DFT results

## Ga vacancy near the interface between Al2O3 and Ga-terminated GaAs(001), 6.1 Å from interface 1 toward the GaAs bulk, top cation-terminated (001) GaAs/Al2O3 boundary, bonds to 4 As
r2SCAN results
remark: one site in one model; the defect moves or rebonds away from this site; not converged with the cell's size; a broken-symmetry spin state; the same calculation in HSE06 missed its lab check
U_eff = E(q+1) + E(q−1) − 2E(q) at q = 0: -0.75 eV
U_eff = E(q+1) + E(q−1) − 2E(q) at q = -1: 0.26 eV

## In on Al's site near the interface of Al2O3 on As-terminated In0.5Ga0.5As(001), 5.1 Å into amorphous Al2O3 from interface 1, the upper As-terminated In0.5Ga0.5As(001) face against Al2O3, site bonded to 5 O
r2SCAN results
remark: one site in one model; includes a wider rearrangement of the stack; not converged with the cell's size; the same calculation in HSE06 missed its lab check
U_eff = E(q+1) + E(q−1) − 2E(q) at q = -1: -0.72 eV